Calculated properties

| Crystal | System | Theory | Remark | Quadrupole coupling C_Q of ¹⁷O [MHz] | Field-gradient asymmetry η |
|---|---|---|---|---|---|
| amorphous InGaZnO4 with a low mass density of 5.53 g cm⁻³ | O atom (bonded to 1 In, 1 Ga and 1 Zn; to 1 In, 1 Ga and 2 Zn without the defect; 2.74 Å from the defect) at an O vacancy holding one H (charge +1; as H on metal; the missing O was bonded to 2 In and 1 Ga; nearest metals In at 2.0 Å, In at 2.2 Å, Ga at 2.9 Å, Ga at 3.1 Å and Zn at 3.2 Å) | DFT (r2SCAN) | such values missed their lab check; a learned potential made the glass | 3.92 | 0.71 |